[DFT (PBEsol)] Ir (Fm-3m), atomic chlorine adsorbed on the (111) surface, chlorine coverage of one atom per 8.1 Å of step, on unreconstructed vicinal (332) with terraces of width 12.5 Å and close-packed B steps exposing triangular microfacets (remark: the same calculation in r2SCAN+rVV10 missed its lab check): E_terrace − E_step (total energies at the most stable site of each kind, positive if the step is preferred) = 0.58 eV, change in step energy per unit length on moving Cl from the terrace to the step = -71 meV/Å, log10 enrichment factor of the preferred step site over the preferred terrace site from dilute-limit Boltzmann statistics at 25 °C = 9.8, log10 enrichment factor of the preferred step site over the preferred terrace site from dilute-limit Boltzmann statistics at 200 °C = 6.2, log10 enrichment factor of the preferred step site over the preferred terrace site from dilute-limit Boltzmann statistics at 400 °C = 4.4